{"compound": "titanium monoaluminide", "space_group": "P4/mmm", "system": "He interstitial, another low site, He next to 2 Ti and 2 Al, 1.57 Å from the nearest ideal Ti site", "method": "r2SCAN meta-GGA", "remark": "run without spin, though r2SCAN would give the crystal moments", "minimum He-Ti distance [angstrom]": 1.77, "minimum He-Al distance [angstrom]": 2.15}
{"compound": "wurtzite AlN", "space_group": "P63mc", "system": "Co on Al's site, charge -2, spin 1, about C1 symmetry, nucleus: Al with 4 N at 1.81 to 1.92 Å, 3.15 Å from the atom with the most spin", "method": "HSE06 hybrid DFT", "remark": "the isotropic part lacks core polarization", "²⁷Al Fermi contact coupling A_iso [MHz]": 3.57, "²⁷Al anisotropic hyperfine constant b (A∥ = a + 2b) [MHz]": 0.65}